Simulation summary

| crystal | case | functional | remark | result |
|---|---|---|---|---|
| F⁻-assisted aqueous reaction SiF3-N(SiH3)2 + H2O (Si–N cleavage, silicon nitride cluster model) | 3 further explicit waters, etchant at 1 mol/L, associative path | PBE0-D3(BJ)/SMD//B3LYP-D4 | this method missed its lab check; the change with temperature is unreliable; ωB97M-V's Si-N barriers are far below those from measured etch rates | log10 of the Eyring rate per bond in s⁻¹ (80 °C, 1 mol/L of etchant) 3.2 |
| rupture of the Si–N bond of Si(NH2)2(OH)-NHSiH3 (a molecular model of silicon nitride) by the OH⁻ anion together with the N(CH3)4⁺ cation in water | 3 further explicit waters, etchant at 1 mol/L, its parts already together, associative path | LC-ωPBE-D3(BJ)/SMD//B3LYP-D4 | this method missed its lab check; the change with temperature is unreliable; ωB97M-V's Si-N barriers are far below those from measured etch rates | log10 of the Eyring rate per bond in s⁻¹ (80 °C, 1 mol/L of preassociated etchant) 2.8 |
| aqueous-phase hydrolysis of the B-O linkage by water in the B(OH)2-OB(OH)2 cluster representing B2O3 | 3 further explicit waters, in pure water, associative path | PBE0-D3(BJ)/SMD//B3LYP-D4 | this method missed its lab check; the change with temperature is unreliable | log10 of the Eyring rate per bond in s⁻¹ (80 °C, in pure water) 4.5; log10 of the Eyring rate per bond in s⁻¹ (160 °C, in pure water) 4.5 |
| aqueous Si–Si hydrolysis of the silicon model cluster SiH2(OH)–Si(OH)3 | 3 further explicit waters, in pure water, associative path | PBE0-D3(BJ)/SMD//B3LYP-D4 | this method missed its lab check; the change with temperature is unreliable | log10 of the Eyring rate per bond in s⁻¹ (80 °C, in pure water) -5.0; log10 of the Eyring rate per bond in s⁻¹ (160 °C, in pure water) -3.5 |